Calculated properties

At the r2SCAN+D3(BJ) level, the neutral point defect V(P) (site 2 of 2) in ordered Ga₀.₄Al₀.₆P₀.₄Sb₀.₆ (space group R3m) (40-atom cell) (remark: doubtful: the moment doesn't fit the electron count, so bands are partly filled on this k-mesh) shows a total spin magnetic moment of the cell of 0.592 μ_B and a maximum atom-resolved spin moment of 0.081 μ_B.
At the DFT (LDA) level, vanadium substituting for Ge in Ge₂As₂Te₅ (space group P-3m1) (1 in 8) shows a total spin magnetic moment of the cell of 2.974 μ_B and a maximum atom-resolved spin moment of 2.547 μ_B.
According to DFT-r2SCAN, the neutral point defect Sr(Na) in sodium strontium ruthenium oxide NaSr₂RuO₆ (space group P2₁/c) (40-atom cell) has a total spin magnetic moment of the cell of 5 μ_B and a maximum atom-resolved spin moment of 0.801 μ_B.
According to DFT-HSE06, the neutral point defect Oᵢ in Co-Pt-Ni compound Co₂PtNi (space group P4/mmm) (32-atom cell) has a total spin magnetic moment of the cell of 43.37 μ_B and a maximum atom-resolved spin moment of 2.300 μ_B.
At the BLYP+D3(BJ) level, the point defect Bi(S) in Na₂HSI (space group P-1) (1 in 6) (remark: doubtful) shows a total spin magnetic moment of the cell of 0.109 μ_B and a maximum atom-resolved spin moment of 0.076 μ_B.
According to TPSS, Pb substituting for Sb (8-fold site) in YbMnSb2 (space group P4/nmm) (1 in 16) (remark: doubtful; 4f moments left out) has a total spin magnetic moment of the cell of 0.885 μ_B and a maximum atom-resolved spin moment of 3.620 μ_B.
According to rVV10, the neutral point defect Cuᵢ in BaSe₂O₅ (space group C2/c) (32-atom cell) has a total spin magnetic moment of the cell of 1 μ_B and a maximum atom-resolved spin moment of 0.177 μ_B.
According to TASK, the neutral point defect V(Mg) (site 2 of 3) in ordered Mg₀.₇₅Cd₀.₁₂₅Zn₀.₁₂₅S (space group P4/mmm) (32-atom cell) (remark: doubtful: the moment doesn't fit the electron count, so bands are partly filled on this k-mesh) has a total spin magnetic moment of the cell of 1.606 μ_B and a maximum atom-resolved spin moment of 0.128 μ_B.
According to DFT-PBEsol, the point defect Cd(La) (site 2 of 2) in triclinic La₂W₂O₉ (1 in 4) has a total spin magnetic moment of the cell of 1 μ_B and a maximum atom-resolved spin moment of 0.386 μ_B.
At the TASK level, Pt substituting for Ca in rock-salt CaO (space group Fm-3m) (1 in 16) shows a total spin magnetic moment of the cell of 2 μ_B and a maximum atom-resolved spin moment of 1.369 μ_B.
According to r2SCAN+rVV10, Fe substituting for Mo (site 1 of 3) in WMo3S6Te2 (space group P3m1) (1 in 9) has a total spin magnetic moment of the cell of 2 μ_B and a maximum atom-resolved spin moment of 1.817 μ_B.
At the HSE12 level, Ga substituting for Cd (site 2 of 4) in Cd4Zn2S3Te3 (space group P3m1) (1 in 12) (remark: doubtful) shows a total spin magnetic moment of the cell of 0.500 μ_B and a maximum atom-resolved spin moment of 0.163 μ_B.
According to DFT-r2SCAN, a neutral Li interstitial in Ba2UNiO6 (space group Fm-3m) (40-atom cell) has a total spin magnetic moment of the cell of 9 μ_B and a maximum atom-resolved spin moment of 1.620 μ_B.
At the DFT-PBEsol level, Na substituting for V in Mg3V2O8 (space group Cmce) (1 in 4) shows a total spin magnetic moment of the cell of 4 μ_B and a maximum atom-resolved spin moment of 0.917 μ_B.
According to DFT-PBEsol, the point defect Mg(Al) in aluminum manganese tungsten oxide Al₂MnWO₈ (space group Cmmm) (1 in 4) has a total spin magnetic moment of the cell of 5 μ_B and a maximum atom-resolved spin moment of 2.344 μ_B.
At the DFT-HSE06 level, the neutral point defect V(Cs) in cesium cadmium nickel fluoride Cs₂CdNiF₆ (space group Fm-3m) (30-atom cell) (remark: not the ground state) shows a total spin magnetic moment of the cell of 7 μ_B and a maximum atom-resolved spin moment of 2.097 μ_B.